First-principles data

optB88-vdW//r2SCAN+rVV10 run on methylated a-SiO2 slab modeling SiOCH, bearing 2.8 Si-CH3 groups and 1.4 OH groups per nm², reaction O-H* + AlHMe2 → O-AlHMe* + CH4 (AlHMe2 = hydridodimethylaluminium) at a full inhibitor layer of (dimethylamino)trimethylsilane (bound by SiMe3(NMe2) + H* → SiC3H9* + C2H7N; 0.7 per nm²), supercell area of 1.45 nm² (remark: not checked against measurements; one patch of a glass that a learned potential made; the slab may have a lower form) finished: TS energy relative to separated reactants = 0.57 eV, activation energy from the adsorbed state = 1.49 eV, ΔE_TS = E_TS(with inhibitor) − E_TS(without inhibitor), best site on each surface = 1.19 eV, energy change of reaction from isolated reactants to adsorbed products = -1.63 eV, reaction energy to the fully separated products, referenced to the separated reactants = -1.23 eV
transition-state theory on HSE06-D3(BJ)//r2SCAN+rVV10 run on bare amorphous HfO2, reaction Ru(tmm)(CO)3 → Ru(tmm)(CO)2* + CO (Ru(tmm)(CO)3 = tricarbonyl(trimethylenemethane)ruthenium) at a full inhibitor layer of aniline (bound by aniline → C6H6N* + H*; 1.7 per nm²), 1.19 nm² cell, gas at 10 Pa (remark: not checked against measurements; an unconfirmed saddle; one patch of a glass that a learned potential made; with estimated vibrations) finished: Arrhenius activation energy referenced to the adsorbed state at 250 °C = 2.00 eV, log10 of the rate constant from the adsorbed state in s⁻¹ at 250 °C = -6.5, log10(k_rev/s⁻¹) at 250 °C = 5.9, log10 of the reaction probability per surface collision at 250 °C = -16.5
transition-state theory on r2SCAN+rVV10 run on clean (100)-oriented TiN surface, reaction RuO4 → RuO3* + O* at a full inhibitor layer of octylphosphonic acid (bound by OctPO3H2 → PC8H18O3* + ½ H2; 5.0 per nm²), in-plane cell area 1.78 nm², pressure of the gas 10 Pa (remark: not checked against measurements; a lower path may exist; from a constrained structure, not a true saddle; its electronic state is in doubt; other bonds change too; the top is only an upper limit; the top may be a constrained point on the way into the layer; with estimated vibrations) finished: log10 of the forward prefactor in s⁻¹ at 250 °C, with the adsorbed state as the initial state = 13.5
RPBE//r2SCAN+rVV10 run on Cu(111) (clean surface), reaction Rh(acac)3 → Rh(acac)2* + acac* (Rh(acac)3 = tris(acetylacetonato)rhodium), supercell area of 1.48 nm² (remark: not checked against measurements) finished: energy change from isolated reactants to adsorbed products, surface annealed = 2.24 eV